DFT results

## KSc2InTe4 [P2/m, no. 10]
HSEsol results
calculated band gap: 0.63 eV

## KV3Sb5 (potassium vanadium antimonide) [P6/mmm, no. 191]
r2SCAN+rVV10 results
density: 5.73 g/cc
E_compound − E_competing phases: 25 meV per atom
cohesive energy E_c: 3.60 eV atom⁻¹
electronic DOS g(E_F): 0.32 per eV per atom